Calculated properties

[r²SCAN] CsCu₄Se₃ (P4/mmm, no. 123): stiffness coefficient c11 = 75.4 GPa, stiffness coefficient c12 = 13.2 GPa, stiffness coefficient c13 = 38.7 GPa, stiffness coefficient c33 = 56.8 GPa, stiffness coefficient c44 = 20.7 GPa, stiffness coefficient c66 = 11.2 GPa